First-principles data

Sn₃GeO₈ in Immm, orthorhombic | r²SCAN+rVV10 | ρ 6.82 g/cm3 | decomposition energy (negative if stable) 34 meV per atom | cohesive energy 5.01 eV/atom